{"formula": "Al₃Os₂", "sg": "I4/mmm", "case": "Os excess of 0.2 at.%", "xc": "r2SCAN + transition-state theory with r2SCAN vibrations", "remark": "this method missed its lab check on diffusion in compounds; a lower path may exist; uses lower magnetic states in which it wasn't relaxed", "Arrhenius activation energy at 300 °C of the net-transport (not tracer) diffusivity of Os (along c) [eV]": 4.65, "log10 of the net-transport (not tracer) diffusivity of Os in cm²/s at 100 °C (along c)": -64.8, "log10 of the net-transport (not tracer) diffusivity of Os in cm²/s at 300 °C (along c)": -42.9, "log10 of the net-transport (not tracer) diffusivity of Os in cm²/s at 400 °C (along c)": -36.8, "prefactor of the net-transport (not tracer) diffusivity of Os (along c) [cm²/s]": 0.01, "activation volume of the net-transport (not tracer) diffusivity of Os (along c) [atomic volumes]": 1.07}
{"formula": "bare Cu(111)", "case": "reaction MoCl5 → MoCl4* + Cl* at a full inhibitor layer of acetylacetone (enol) (bound by Hacac → C5H7O2* + ½ H2; 2.7 per nm²), less one molecule per cell,, 1.48 nm² cell", "xc": "rev-vdW-DF2//r2SCAN+rVV10", "remark": "not checked against measurements; an unconfirmed saddle", "transition-state energy (relative to the separated reactants) [eV]": -2.73, "activation barrier (from the adsorbed state) [eV]": 0.30, "shift of the transition-state energy by the inhibitor (inhibited less uninhibited surface, each at its best site) [eV]": -0.34}
{"formula": "substitutional Zn on Si sites at the (112)[11̄0] symmetric tilt grain boundary of C11b-MoSi₂", "case": "on the Si site under the strongest compression, 1 solute/0.82 nm²", "xc": "r²SCAN", "remark": "not checked against measurements", "segregation energy from a substitutional site in bulk MoSi2 (negative if bound) [eV]": -0.07}
{"formula": "interstitial H in a non-crystalline In-Ga-Zn mixed oxide (In:Ga:Zn = 3:1:1 by moles of metal)", "case": "per-site values, averaged", "xc": "HSE06 (relaxed in HSE06)", "remark": "a learned potential made the glass; not checked against measurements; some of its traps are shallow in r2SCAN, and may ionise in a larger cell", "energy as a hydroxyl beside two trapped electrons less that as a hydride (charge -1) [eV]": -0.43}
{"formula": "Rb–Re pair (neutral atoms, isolated)", "case": "zero of energy at infinitely separated atoms, lowest electronic state obtained", "xc": "scalar-relativistic PBE0", "remark": "not checked against measurements", "interaction energy (0.8 Å apart) [eV]": 583.4, "interaction energy (0.9 Å apart) [eV]": 362.4, "interaction energy (1 Å apart) [eV]": 228.9}
{"formula": "model SiOCH: methylated a-SiO₂, 2.8 Si-CH₃ nm⁻², 1.4 OH nm⁻²", "case": "reaction [C2H3O2]* + Ru(tmm)(CO)3 → [C2H3O2]Ru(tmm)(CO)2* + CO (Ru(tmm)(CO)3 = tricarbonyl(trimethylenemethane)ruthenium) at a full inhibitor layer of acetic acid (bound by AcOH + OH* → C2H3O2* + H2O; 0.7 per nm²), supercell area of 1.45 nm²", "xc": "ωB97M-V//r2SCAN+rVV10", "remark": "not checked against measurements; an unconfirmed saddle; one patch of a glass that a learned potential made; the slab may have a lower form", "transition-state energy (relative to the separated reactants) [eV]": 1.37, "activation barrier (from the adsorbed state) [eV]": 1.93}
{"formula": "adsorbate-free Co (0001) facet", "case": "N atom (bonded to 2 H and C, and to Co of the surface) of intact adsorbed aniline, adsorbate coverage of 1.19 per nm²", "xc": "r2SCAN ΔSCF on r2SCAN+rVV10 geometries", "remark": "not checked against measurements", "core-level N 1s binding-energy shift (relative to N bonded to 2 H and C in gaseous aniline, after adding the adsorbate-free surface's work function) [eV]": 0.15, "initial-state part of the N 1s shift (relative to N bonded to 2 H and C in gaseous aniline, after adding the adsorbate-free surface's work function) [eV]": 2.84, "final-state (screening) part of the N 1s shift (relative to N bonded to 2 H and C in gaseous aniline, after adding the adsorbate-free surface's work function) [eV]": -2.69}
{"formula": "ScNi4Sn", "sg": "F-43m", "case": "r2SCAN structure", "xc": "PBEsol", "mean Fermi velocity [×10⁵ m/s]": 2.58}
{"formula": "silicon carbide", "sg": "P6₃mc", "case": "Si vacancy at the C core of the basal 30° Shockley partial, 4H polytype, Burgers vector 1/3⟨1-100⟩, line along ⟨11-20⟩, glide plane (0001), core structure: glide set, with its core atoms paired along the line, one defect per 12.3 Å of line", "xc": "HSE06 on r2SCAN geometries", "remark": "not checked against measurements; a neighbour fills the vacancy at the core or in the bulk", "transition level above the bulk valence band (-1/-2, in the bulk) [eV]": 2.41, "transition level above the bulk valence band (-2/-3, in the bulk) [eV]": 2.68}
{"formula": "second transition state in the aqueous cleavage of the Si-H bond of Si(SiH3)(CH3)(OH)-H (a cluster model of silicon with carbon) by HF", "case": "3 further explicit waters, etchant at 1 mol/L, associative path; at this point: Si-H breaks and H transfer", "xc": "B3LYP-D4/C-PCM", "Si-H distance (bond to the leaving group) [Å]": 1.742, "magnitude of the imaginary frequency [cm-1]": 906}
{"formula": "amorphous InGaZnO₄ (a-InGaZnO₄)", "case": "O atom (bonded to 1 In and 3 Ga; 3.44 Å from the defect) at interstitial H (charge -1; as a hydroxyl; nearest metals Ga at 2.3 Å, Ga at 2.4 Å, Ga at 2.7 Å, Zn at 2.7 Å and Zn at 2.7 Å)", "xc": "LAK on r2SCAN geometries", "remark": "such values missed their lab check; a learned potential made the glass; the structure isn't a minimum in HSE06; it may ionize in a larger cell; metals trap two of the electrons, and in HSE06 such forms are almost never as stable as charge +1; includes a lasting rearrangement of the glass", "quadrupole coupling C_Q of ¹⁷O [MHz]": -3.72}
{"formula": "Al(C₂H₅)Cl₂(ads) → Al(C₂H₅)Cl(ads) + Cl(ads) on Al-terminated Al₃Ta(110)", "xc": "harmonic transition-state theory on RPBE//rev-vdW-DF2", "log10 of the forward rate constant in s⁻¹ (200 °C)": 9.2, "log10 of the forward rate constant in s⁻¹ (300 °C)": 9.9, "log10 of the forward rate constant in s⁻¹ (400 °C)": 10.4, "log10 of the backward rate constant in s⁻¹ (300 °C, per site at unit coverages)": 12.3, "log10 of the reaction probability per collision from the gas (300 °C)": 0.0}
{"formula": "gaseous SF", "case": "name: sulfur monofluoride", "xc": "ωB97X-D3(BJ)", "S-F distance [Å]": 1.597}
{"formula": "amorphous In-Ga oxide (In:Ga = 1:2)", "case": "O atom (bonded to 2 In and 1 Ga at 1.86 to 2.11 Å), defect-free, quenched sample 1", "xc": "r2SCAN with semicore states", "remark": "such values missed their lab check; a learned potential made the glass", "quadrupole coupling C_Q of ¹⁷O [MHz]": 4.83}
{"formula": "hexagonal La2O3", "sg": "P-3m1", "case": "vacancy of O, charge +1, spin 1/2, on the O site with 6 La at a mean 2.73 Å, about D3d symmetry, nucleus: La with 7 O at 2.35 to 2.75 Å, 3.82 Å from the atom with the most spin, mean of 6 alike", "xc": "r2SCAN on HSE06 geometries", "remark": "the isotropic part lacks core polarization", "isotropic ¹³⁹La hyperfine coupling a [MHz]": 9.93, "axial ¹³⁹La hyperfine coupling b (A∥ = a + 2b) [MHz]": 0.17}
{"formula": "AlMeCl2 adsorbed on Ir(111), with a quarter layer of O in fcc hollows (2×2)", "case": "molecular adsorption, coverage 0.98 nm⁻²", "xc": "r2SCAN+rVV10", "remark": "at best metastable, as a reacted form is lower in r2SCAN+rVV10", "deformation energy of the surface [eV]": 0.29, "deformation energy of the adsorbate [eV]": 0.75, "interaction energy of the deformed adsorbate and surface [eV]": -3.27, "nonlocal dispersion term of the adsorption energy [eV]": -0.51}
{"formula": "GaF₃(011̄2) surface at a six-coordinate site", "case": "reaction Ga(CH3)2* + F* + CH4(g) → Ga(CH3)3* + HF(g) at a top Ga atom (originally bonded to 6 F), cell area 2.01 nm²", "xc": "rev-vdW-DF2//r2SCAN+rVV10", "remark": "not checked against measurements; a state may be metastable", "reaction energy of the ligand's uptake [eV]": 1.60}
{"formula": "antiparallel-stacked bilayer SnSe₂ (AbC CbA)", "case": "under +4% biaxial strain, stacking listed bottom to top, anions in uppercase", "xc": "optB86b-vdW", "remark": "not checked against measurements; sensitive to the choice of valence shells", "energy relative to AbC AcB stacking [meV per unit cell]": 148.02, "interlayer spacing between the facing atomic planes [Å]": 3.826}
{"formula": "gaseous GeCl4(NMe3)", "case": "name: tetrachloro(trimethylamine)germanium", "xc": "ωB97M-V//ωB97X-D3(BJ)", "Cl 3p share of the orbital emptied by vertical ionization [%]": 99, "root-mean-square radius of the orbital emptied by vertical ionization [Å]": 1.9}
{"formula": "gaseous N2H4", "case": "name: hydrazine", "xc": "binary-encounter-Bethe (BEB) theory on Hartree-Fock orbitals with an ωB97M-V threshold", "peak total electron-impact ionization cross section [Å²]": 5.32}
{"formula": "the gas-phase dissociative electron attachment e⁻ + SnCl(NH2)3 → Sn(NH2)3⁻ + Cl", "xc": "ωB97M-V//ωB97X-D3(BJ)", "remark": "not checked against measurements", "thermochemical threshold energy at 0 K [eV]": 1.94}
{"formula": "F-covered cubic TaN(100) at a coverage of 5.2 F atoms/nm², starting from the clean surface", "case": "cell area 0.77 nm²", "xc": "r2SCAN+rVV10", "remark": "r2SCAN+rVV10's magnetism here may be an artefact; the starting surface has a lower form", "mean Bader charge before the modification (surface Ta bonded to 1 F of the added atoms) [e]": 1.90, "mean Bader charge after the modification (surface Ta bonded to 1 F of the added atoms) [e]": 2.39, "mean length of the intact back bonds to N before the modification (surface Ta bonded to 1 F of the added atoms) [Å]": 2.189, "mean length of the intact back bonds to N after the modification (surface Ta bonded to 1 F of the added atoms) [Å]": 2.203}
{"formula": "Mo(CH₂CHCH)* → Mo* + CH₂CHCH* on the Mo(110) surface", "xc": "rev-vdW-DF2", "Mo-C distance in the transition state (breaking bond) [Å]": 3.46, "magnitude of the transition state's imaginary frequency (rigid slab) [cm-1]": 60, "net Bader charge on the adsorbate in the transition state [e]": -1.12, "zero-point correction to the forward barrier [eV]": 0.01}
{"formula": "silicon-I", "case": "chromium interstitial complexed with carbon on a lattice site, charge 0, spin 2, about Cs symmetry, nucleus: Cr with 1 C at 2.08 Å and 8 Si at 2.39 to 2.95 Å, part of the defect and with the most spin", "xc": "r2SCAN on HSE06 geometries", "remark": "transition-metal guests' couplings missed their lab check; the orbital term is left out, and may be large; in a test radical the isotropic part was over 25% off the all-electron value", "isotropic ⁵³Cr hyperfine coupling a [MHz]": -1.28, "axial ⁵³Cr hyperfine coupling b (A∥ = a + 2b) [MHz]": -2.54}